Simulation summary

* OsGe2 (osmium digermanide) in C2/m: r2SCAN meta-GGA compression modulus 181 GPa
* La2Ac2AlN3 in I4mm: r2SCAN meta-GGA surface energy of the most stable facet and termination 0.66 J m⁻², electron work function for the energetically most favorable surface orientation and termination 2.23 eV
* Hf2Si3Se in Cmcm: r2SCAN meta-GGA formation energy from the elements -0.8 eV atom⁻¹
* LaY12Zr2MoO24 in R-3: r2SCAN meta-GGA crystallographic density D_x 5.26 g/cm^3, energy relative to competing phases 142 meV/atom, atomisation energy per atom 7.08 eV atom⁻¹
* InSbS4 in P2/m: r2SCAN+rVV10 formation energy from the elements -0.4 eV atom⁻¹
* NaCu3O4 in Pm-3n: r2SCAN meta-GGA (remark: the magnetic order is undecided) magnetic moment 0.0 μB per atom
* Ag3SF in P-1: HSE06 hybrid DFT computed minimum direct band gap 0.89 eV
* SrCa2Ni3Ir3 in C2/m: r2SCAN meta-GGA compression modulus 132 GPa
* Ba2Ti3O8 in Pmmn: r2SCAN meta-GGA crystallographic density D_x 5.45 g/cm^3, energy relative to competing phases 37 meV/atom, atomisation energy per atom 6.51 eV atom⁻¹; vs expt.: Ba2Ti3O8 (phase not stated): density = 5.91 g/cm³
* Zn15In2O18 in Amm2: r2SCAN meta-GGA hydrogenic donor binding energy 9.2 meV, donor Bohr radius 41.2 Å, effective static dielectric constant seen by a point charge 19.6
* Ba2Ca3Si2N6 in P-1: r2SCAN meta-GGA r2SCAN electronic dielectric constant 5.12
* LaCuO3 in R-3c, neutral O vacancy, O-rich: r2SCAN meta-GGA ΔE_f 1.5 eV
* CuAu-ordered GaAlAs2 in P-4m2: HSE06 hybrid DFT formation energy from the elements -0.5 eV atom⁻¹
* PbMg31Zn8O40 in I4/m: r2SCAN meta-GGA crystallographic density D_x 4.58 g/cm^3, energy relative to competing phases 65 meV/atom, atomisation energy per atom 4.86 eV atom⁻¹
* Sr2CaWO6 in I4/m: r2SCANh formation energy from the elements -3.0 eV atom⁻¹
* ReIr3 in P63/mmc: r2SCAN meta-GGA compression modulus 392 GPa